{"compound": "Be and Sn co-doped wurtzite AlN (8.33% and 8.33% of cation sites, respectively)", "system": "unstressed, one Al₄₀Be₄Sn₄N₄₈ SQS, +P to −P along the lowest unconstrained path located, 48 f.u. switched", "method": "r2SCAN+rVV10", "remark": "not checked against measurements", "energy barrier for polarization reversal [meV per formula unit]": 85.2}
{"compound": "Li and Si co-doped wurtzite AlN (2.08% and 4.17% of cation sites, respectively)", "system": "σ = 0, Al₄₅Si₂LiN₄₈ SQS (one configuration), homogeneous P reversal, wurtzite → h-BN-like → inverted wurtzite", "method": "DFT (LDA)", "remark": "not checked against measurements", "energy barrier for polarization reversal [meV per formula unit]": 188.7, "relative energy of the reversed state (initial state = 0, dopants not redistributed) [meV per formula unit]": -0.3, "spontaneous polarization P_s (half the switched charge along c) [μC/cm²]": 136.3}
{"compound": "lanthanum- and cerium-doped Pca2_1 Hf₀.₅Zr₀.₅O₂ with the two dopants on 6.25% and 3.12% of the cation sites respectively and 1.56% of the O sites vacant for charge compensation", "system": "σ = 0, one Zr₁₅Hf₁₄La₂CeO₆₃ SQS supercell, coherent polarization reversal with polar/spacer layer exchange", "method": "DFT (LDA)", "remark": "not checked against measurements", "energy barrier for polarization reversal [meV per formula unit]": 38.1, "relative energy of the reversed state (initial state = 0, dopants not redistributed) [meV per formula unit]": 19.0, "spontaneous polarization P_s (half the switched charge along c) [μC/cm²]": 46.6}
{"compound": "wurtzite GaN doped with 16.7% In on the cation sites", "system": "(0001) film, +1% biaxial strain, Ga₄₀In₈N₄₈ SQS cell, homogeneous polarization switching via the h-BN-like structure", "method": "DFT-PBEsol", "remark": "not checked against measurements", "energy barrier for polarization reversal [meV per formula unit]": 481.8, "relative energy of the reversed state (initial state = 0, dopants not redistributed) [meV per formula unit]": 0.1, "spontaneous polarization P_s (half the switched charge along c) [μC/cm²]": 124.7}
{"compound": "polar orthorhombic (Pca21) ZrO2 with Zn on 3.12% of the cation sites and compensating vacancies on 1.56% of the O sites", "system": "(111) film at +2% biaxial strain, one quasi-random Zr31ZnO63 cell, uniform polarization reversal through the tetragonal structure", "method": "HSE06 on r2SCAN+rVV10 geometries", "remark": "not checked against measurements", "energy barrier for polarization reversal [meV per formula unit]": 13.5}
{"compound": "lutetium-doped HfO₂ in the polar Pca2_1 phase, Lu on 6.25% of cation sites with compensating V_O on 1.56% of O sites", "system": "(001)-oriented film at -2% biaxial strain, single Hf₃₀Lu₂O₆₃ special quasirandom structure, lowest unconstrained polarization-switching path found for 32 formula units", "method": "r2SCAN+rVV10", "remark": "not checked against measurements; the path passes a structure below both polar states", "energy barrier for polarization reversal [meV per formula unit]": 29.9}
{"compound": "wurtzite GaN with Zn on 8.33% of the cation sites and Ti on 8.33% of the cation sites", "system": "(0001) film at 0% biaxial strain, one quasi-random Ga40Zn4Ti4N48 cell, uniform polarization reversal through the layered hexagonal structure", "method": "r2SCAN+rVV10", "remark": "not checked against measurements", "energy barrier for polarization reversal [meV per formula unit]": 466.5, "relative energy of the reversed state (initial state = 0, dopants not redistributed) [meV per formula unit]": 1.7, "spontaneous polarization P_s (half the switched charge along c) [μC/cm²]": 131.8}
{"compound": "Hf₀.₂₅Zr₀.₇₅O₂:Ti (Pca2₁, Ti on 6.25% of cation sites)", "system": "zero pressure, single Zr₂₃Hf₇Ti₂O₆₄ SQS realization, uniform (no nucleation or domain walls) switching via Pbcm with through-plane O displacement past the cations", "method": "DFT-r2SCAN", "remark": "not checked against measurements", "energy barrier for polarization reversal [meV per formula unit]": 139.4, "relative energy of the reversed state (initial state = 0, dopants not redistributed) [meV per formula unit]": 0.4, "spontaneous polarization P_s (half the switched charge along c) [μC/cm²]": 70.8}